monoclinic hafnia, interstitial Au atom (Auᵢ), spin magnetic moments of 1 and 0 μB in charge states 0 and -1, respectively
functional: HISS
remark: one charge is never the lowest (negative U); one vibration describes it poorly; such values missed their lab check
Huang-Rhys parameter for charge state 0, from the relaxed geometry of charge state -1: 69
effective vibrational quantum ħΩ at charge 0 along the generalized coordinate Q between charge states 0 and -1: 22 meV
Huang-Rhys parameter for charge state -1, from the relaxed geometry of charge state 0: 52
effective vibrational quantum ħΩ at charge -1 along the generalized coordinate Q between charge states 0 and -1: 21 meV
full width at half maximum of the emission band at 0 K for electron capture at charge 0: 0.39 eV